Calculations on the reaction As-Se + HCl → As-Cl + H-Se of one molecule with one As-Se bond in amorphous-phase As2Se3 (average of 3 typical bonds) with rev-vdW-DF2 on r2SCAN+rVV10 geometries (remark: barely checked against measurements; a learned potential made the glass; probably about 0.2 eV too low, to judge by coupled cluster on molecules; many such bonds gave no path; at some sites it includes a lasting rearrangement of the glass; at some sites a higher saddle may lie on the way) yield a saddle-point energy (isolated molecule + pristine glass taken as zero) of 0.78 eV.

Calculations on the reaction N-H* + Si2Cl6 → N-Si(SiCl3)Cl2* + HCl (first ligand exchange; SiCl3 = trichlorosilyl) on dimerized silicon (100)-(2×1) whose dimers each carry one hydrogen atom and one NH2 group, the latter always on the same side of the row (calculated in a cell of 1.18 square nanometers) with rev-vdW-DF2//r2SCAN+rVV10 (remark: r2SCAN+rVV10 missed its lab check on barriers) yield a ΔETS (vs. separated reactants) of -0.37 eV and a backward activation energy from the adsorbed product complex of 0.73 eV.

With r2SCAN on r2SCAN+rVV10 geometries, we obtain for the reaction Si-O + CH3OH → Si-OCH3 + H-O of one molecule with one Si-O bond in porous organosilicate glass (SiCOH) with a CH3:Si ratio of 2:3 (Si27C18O45H54 model) (lowest obtained in a survey of bonds of the same type) (remark: barely checked against measurements; the glass is a bond-switching model; probably about 0.2 eV too low, to judge by coupled cluster on molecules) a saddle-point energy (isolated molecule + pristine glass taken as zero) of 1.02 eV.

With r2SCAN+rVV10, we obtain for the reaction O-H* + InMe3 → O-InMe2* + CH4 (first ligand exchange) on hydroxylated monoclinic ZrO2(-111), with 2.3 terminal OH, 2.3 bridging OH and 2.3 H2O per nm² (1.33 nm² cell) (remark: this method missed its lab check on barriers) an energy of the transition state above the separated reactants of -0.54 eV and a backward barrier from the adsorbed products of 1.92 eV.